According to r²SCAN molecular dynamics, the recoil ejection of SiCl from the surface of initially bare Si(100), with buckled dimers (p(2×2)), then modified (added HCl: 0.8 per nm²) (kick along the outward normal to the group SiCl as a whole, which has 3 Si-Si bonds to the surface and whose Si lies 1.94 Å below the highest atom, 1.18 nm² cell at 0 K, one trajectory after a recoil of 9.184 eV) has a sum of the sphere-projected local magnetic moments on the SiCl at 126.62 fs of 0.20 μB, a sum of the sphere-projected local magnetic moments on the SiCl at 170.62 fs of 0.26 μB and a sum of the sphere-projected local magnetic moments on the SiCl at 234.42 fs of 0.29 μB.